DFT results

cubic TaCo2 (space group No. 227), under 12 GPa pressure by hybrid DFT (HSE06) → density of states within about 0.2 eV of the Fermi level 0.775 states/eV per atom, spin polarisation near the Fermi level 17.97 %, largest spin moment on one atom 1.413 μB
Rh2Zn3Pt3 (space group C222) by r2SCAN+SOC → density of states within about 0.2 eV of the Fermi level 0.731 states/eV per atom
Ti2Ag3 (space group P4/nmm) by SCAN+rVV10 → density of states within about 0.2 eV of the Fermi level 0.437 states/eV per atom, spin polarisation near the Fermi level 8.29 %, largest spin moment on one atom 0.614 μB
hexagonal NpP (space group No. 187) by hybrid DFT (HSE06) → density of states within about 0.2 eV of the Fermi level 0.277 states/eV per atom, spin polarisation near the Fermi level 97.74 %, largest spin moment on one atom 3.614 μB, energy relative to the rocksalt structure 392.2 meV/atom; vs experiment: NpP (NaCl type, Fm-3m): ordered moment 2.3 μB (for Np, larger of two moments in 3+3- structure)
CaC2-type YC2 by DFT (LDA) → density of states within about 0.2 eV of the Fermi level 0.259 states/eV per atom, mean Fermi velocity 9.286 10⁵ m/s
cubic FeCo2Ga (space group No. 225), under 3 GPa pressure by DFT (LDA) → density of states within about 0.2 eV of the Fermi level 0.504 states/eV per atom, mean Fermi velocity 3.806 10⁵ m/s, spin polarisation near the Fermi level -11.95 %, largest spin moment on one atom 2.578 μB
tetragonal In3GaAs4 (space group No. 139), (001) biaxial strain, ε∥ = +1.6%, ε⊥ = 0 by BEEF-vdW → density of states within about 0.2 eV of the Fermi level 0.592 states/eV per atom
tetragonal K2NaZnF6 (space group No. 87) by DFT (r2SCAN) (remark: doubtful) → density of states within about 0.2 eV of the Fermi level 0.842 states/eV per atom, shear modulus (Hill average) 22.91 GPa, Young's modulus (Hill average) 59.64 GPa, elastic constant C11 79.27 GPa, elastic constant C12 40.91 GPa, elastic constant C13 30.24 GPa